- La2TeS (R-3m): r²SCAN+rVV10+SOC enthalpy of formation -2.18 eV atom⁻¹
- IrRuCu2Al4 (P3m1): SOGGA enthalpy of formation -0.35 eV atom⁻¹
- La3AlO (P4/mmm): GGA-PBEsol enthalpy of formation -1.27 eV atom⁻¹
- Ni2Sn (P4/nmm): HSE (remark: doubtful: it includes the strain energy of another functional's geometry) enthalpy of formation -0.11 eV atom⁻¹